Crystal, Space group, Method, Cell volume per atom [Å³/atom]
NiZn6Al6Ge4P12, "I-43m, #217", r2SCAN, 20.0
Sc5Os2O12, "C2/m, #12", r2SCAN, 11.3
CsCuAl2Te4, "Ima2, #46", r²SCAN+rVV10, 36.8
ordered CrSe0.25S0.75, "I4/mmm, #139", r²SCAN+rVV10, 16.6